crystal & symmetry & case & theory & remark & result \\
\hline
cubic scandium trialuminide (Al$_3$Sc) & Pm$\bar{3}$m, no. 221 & freestanding 3.07 nm (111) film, slab of 13 atomic layers, ordered O adlayer (3.5 atoms/nm²) on the top surface & RPBE on rescaled r²SCAN geometries & - & N(E$_F$) per atom of the conductor 0.339 states/(eV atom) \\
an O vacancy near the interface of amorphous SiO2 on β-Ga2O3(-201) & - & 1.2 Å into the β-Ga2O3 from interface 2, total charge +1, reaction: H in the O vacancy → the vacancy + H on a nearby anion & HISS + transition-state theory with a kT/h prefactor & one path at one site in one model; not checked against measurements & log₁₀ of the forward reaction rate (s⁻¹) including zero-point energy at 125 °C -16.0; log₁₀ of the forward reaction rate (s⁻¹) including zero-point energy at 400 °C -3.9; log10 k$_r$ (s⁻¹, ZPE-corrected, T = 125 °C) 7.2; log10 k$_r$ (s⁻¹, ZPE-corrected, T = 400 °C) 9.8 \\
I_ad on the Si-terminated NiSi$_2$(111) slab already carrying 15.6 Ni adatoms per nm² & - & slab area 1.15 × 10⁻¹⁴ cm² per cell & RPBE//rev-vdW-DF2 & the same calculation in rev-vdW-DF2 missed its lab check on clean surfaces & binding energy to the surface (negative if bound) -2.31 eV; change in adsorption energy relative to the clean surface (positive = weaker binding) -0.25 eV \\
aluminium nitride (AlN) & - & manganese interstitial, in the q = +1 charge state & r²SCAN + T-matrix & not checked against measurements; the defect's scattering is probably a little low; a charged defect's resonance can depend on the cell's size & lowest resonance frequency of phonon scattering from scattering phase shifts, sharp and broad resonances alike 8.2 THz \\
NH$_3$ on Mo(110) in the presence of preadsorbed acac (1.7 ligands/nm²) & - & 1.75 nm² cell, acac: acetylacetonate & RPBE//rev-vdW-DF2 & the same calculation in rev-vdW-DF2 missed its lab check on clean surfaces; the search may have missed a lower arrangement of the layer; the clean surface's cell may differ in width & change in adsorption energy relative to the clean surface (positive = weaker binding) 0.29 eV \\
COOH(ads) on Ir(111) precovered with cyclopentadienyl (Cp) groups at 1.9 per nm² & - & slab area 1.61 × 10⁻¹⁴ cm² per cell & rev-vdW-DF2 & this method missed its lab check on clean surfaces; the layer has a lower arrangement that the search missed; the clean surface's cell may differ in width & change in adsorption energy relative to the clean surface (positive = weaker binding) 0.00 eV \\
amorphous In-Zn oxide (In:Zn = 1:2) & - & Zn atom (bonded to 5 O; to 6 O without the defect; 2.30 Å from the defect) at an O vacancy holding one H (charge -1; as H on metal; the missing O was bonded to 4 Zn; nearest metals Zn at 1.7 Å, Zn at 1.8 Å, Zn at 2.3 Å, Zn at 3.2 Å and Zn at 3.4 Å) & r²SCAN & such values missed their lab check; a learned potential made the glass; it may ionize in a larger cell; metals trap two of the electrons, and in HSE06 such forms are almost never as stable as charge +1; includes a lasting rearrangement of the glass & ⁶⁷Zn quadrupolar coupling constant C_Q -21.4 MHz; asymmetry parameter η of the electric field gradient tensor 0.25 \\
F_O in amorphous Ga-Zn oxide (Ga:Zn = 1:2) & - & site-averaged value & HSE06 (relaxed in HSE06) & a learned potential made the glass; not checked against measurements & Fermi level, counted upwards from the conduction band minimum, at which the ion takes two electrons and parts into a neutral O vacancy and a distant ion (charge +1) 0.21 eV \\
OH-terminated α-Al$_2$O$_3$(0001) with 15.3 bridging OH nm⁻² & - & band of the symmetric Mo-Cl stretch of Cl bonded to Mo (mixed with the motion of the slab's own bonds; one mode per cell) at the reacting site before the step O-MoCl4* + H2O → O-MoCl3(OH)* + HCl (earlier: MoCl5 binds at O-H and loses Cl as HCl), computational cell 1.4 nm² in area & rev-vdW-DF2 & such values missed their lab check in r2SCAN+rVV10; less sure, as it couples to atoms that were held & ν̃_harm 348 cm-1 \\
beta-trisilicon tetranitride & - & hydrogen–germanium complex (H$_\text{i}$–Ge$_\text{Si}$), spin magnetic moments of 1 and 0 μB in charge states -2 and -3, respectively, metastable in charge state -2 & HISS & it has rearranged away from the named sites; one charge is never the lowest (negative U); the pair isn't bound at some charges; such values missed their lab check & reorganisation energy λ for q = -2, starting at the q = -3 equilibrium geometry 1.54 eV; Huang–Rhys factor S for relaxation in charge state -2 from the geometry of charge state -3 42; accepting-mode phonon energy ħΩ for charge state -2, along the -2/-3 configuration coordinate 33 meV; reorganisation energy λ for q = -3, starting at the q = -2 equilibrium geometry 1.68 eV; Huang–Rhys factor S for relaxation in charge state -3 from the geometry of charge state -2 49; accepting-mode phonon energy ħΩ for charge state -3, along the -2/-3 configuration coordinate 31 meV \\
*SiH$_3$N(CH$_3$)$_2$ → *SiH$_2$N(CH$_3$)$_2$ + *H on the Co/Si-terminated CoSi$_2$(110) facet & - & - & optB88-vdW//rev-vdW-DF2 & the same calculation in rev-vdW-DF2 missed its lab check; an adsorbed state has a lower form, perhaps behind a barrier; it probably has a faster way to split; DFT didn't follow the whole path & forward barrier E$_a$,fwd, referenced to the adsorbed reactant 0.08 eV \\
amorphous Ta2O5 with 4.7 OH per nm² & - & reaction O-H* + O-AlCl2* → (O)2AlCl* + HCl (later ligand exchange; following O-H* + AlCl3 → O-AlCl2* + HCl; the grafted Al is bonded to one O and two OH of the surface), 1.27 nm² cell & r²SCAN+rVV10 & one patch of a glass that a learned potential made & transition-state interatomic distance of the H–Cl bond made in the reaction 1.36 Å; d(O–H) at the TS (bond cleaved) 1.56 Å; d(Al–Cl) at the TS (bond cleaved) 2.78 Å; lower bound on the imaginary frequency of the transition state 88 cm-1 \\